DFT results

Q: What does DFT-PBEsol give for Cu3Pd3Pt (R-3)?
A: The enthalpy of formation is -0.08 eV/atom.

Task: estimate the DFT-r2SCAN result for TaZr7C4 (P3m1).
Answer: enthalpy of formation -0.71 eV/atom

Q: What does optPBE-vdW give for Bi2CuTi4 (I4/mcm) (remark: doubtful: it includes the strain energy of another functional's geometry)?
A: The enthalpy of formation is -0.14 eV/atom.

Q: What does PET-OMat-S (machine-learned potential) give for AlAu2Ag4Cu2 (Cm)?
A: The enthalpy of formation is -0.06 eV/atom.

Q: What does PET-MAD-S 1.6 (machine-learned potential) give for SnNaF2Br (P21/m)?
A: The enthalpy of formation is -2.23 eV/atom.

Task: estimate the DFT-r2SCAN result for Na2ZnFeF6 (Amm2) (remark: doubtful: it includes the strain energy of another functional's geometry).
Answer: enthalpy of formation -2.70 eV/atom

Q: What does BLYP give for AlAg4 (I4/m) (remark: doubtful: it includes the strain energy of another functional's geometry)?
A: The enthalpy of formation is 0.02 eV/atom.

Q: What does DFT-r2SCAN give for CuLiNa10As4 (P2/m) (remark: doubtful: it includes the strain energy of another functional's geometry)?
A: The enthalpy of formation is -0.51 eV/atom.

Task: estimate the r2SCAN+D3(BJ) result for a 2D form of PbMgBr4 (P2/m) (1 layer).
Answer: enthalpy of formation -1.48 eV/atom

Q: What does PET-OMAD-S (machine-learned potential) give for W2Te3Se3 (P-1) (remark: doubtful: it includes the strain energy of another functional's geometry)?
A: The enthalpy of formation is -0.12 eV/atom.

Task: estimate the MACE-MPA-0 (machine-learned potential) result for PdHf4 (I4/mmm).
Answer: enthalpy of formation -0.29 eV/atom

Task: estimate the DFT-r2SCAN result for InAlSrGe2O8 (P3).
Answer: enthalpy of formation -2.34 eV/atom

Task: estimate the DFT-r2SCAN result for In3Ga2Te5 (C2/m).
Answer: enthalpy of formation -0.32 eV/atom

Q: What does rSCAN give for SiTe2 (Ibam) (remark: doubtful: it includes the strain energy of another functional's geometry)?
A: The enthalpy of formation is -0.07 eV/atom.

Q: What does DFT-r2SCAN give for TaGeSb (P4/nmm)?
A: The enthalpy of formation is -0.20 eV/atom.

Q: What does optPBE-vdW give for Rh4MgGe6 (I-42m) (remark: doubtful: it includes the strain energy of another functional's geometry)?
A: The enthalpy of formation is -0.40 eV/atom.

Task: estimate the vdW-DF-C09 result for SnPbGe5Se5Te2 (Imm2) (remark: doubtful: it includes the strain energy of another functional's geometry).
Answer: enthalpy of formation -0.28 eV/atom

Task: estimate the PET-OMat-S (machine-learned potential) result for NbTa2Ti3Ge4 (Amm2).
Answer: enthalpy of formation -0.57 eV/atom

Q: What does DFT-PBEsol give for CuIrCa4 (C2/c)?
A: The enthalpy of formation is -0.18 eV/atom.

Q: What does rVV10 give for Rh3Ru3Ta2 (Pm)?
A: The enthalpy of formation is -0.38 eV/atom.

Q: What does DFT-PBEsol give for Cs2TiBr5I (I4mm)?
A: The enthalpy of formation is -1.63 eV/atom.

Q: What does TM give for Ti3Zr2Si4 (P21/c) (remark: doubtful: it includes the strain energy of another functional's geometry)?
A: The enthalpy of formation is -1.06 eV/atom.

Q: What does DFT-HSE06 give for Al3Sc5N8 (R-3m)?
A: The enthalpy of formation is -1.74 eV/atom.

Task: estimate the PET-OMat-S (machine-learned potential) result for GaNi2Fe4Mn (Amm2).
Answer: enthalpy of formation -0.04 eV/atom

Q: What does DFT-PBEsol give for Cu2La3 (I4/mmm)?
A: The enthalpy of formation is -0.06 eV/atom.

Task: estimate the DFT-r2SCAN result for Zr3Ir (Pm-3n).
Answer: enthalpy of formation -0.49 eV/atom

Task: estimate the DFT-PBEsol result for Ga2GeO5 (C2/c).
Answer: enthalpy of formation -1.82 eV/atom

Q: What does optB88-vdW give for Ge3SiC (Cm) (remark: doubtful: it includes the strain energy of another functional's geometry)?
A: The enthalpy of formation is 0.37 eV/atom.

Q: What does mBEEF give for a 2D form of AgBrCl (Cm) (1 layer) (remark: doubtful: it includes the strain energy of another functional's geometry)?
A: The enthalpy of formation is -0.39 eV/atom.

Task: estimate the DFT-r2SCAN result for PdMg3Ca2 (R-3m).
Answer: enthalpy of formation -0.29 eV/atom

Task: estimate the MACE-MPA-0 (machine-learned potential) result for Cs2KRbIn4O4 (P1).
Answer: enthalpy of formation -1.12 eV/atom

Q: What does BEEF-vdW give for V4InC2As (P-6m2) (remark: doubtful: it includes the strain energy of another functional's geometry)?
A: The enthalpy of formation is -0.44 eV/atom.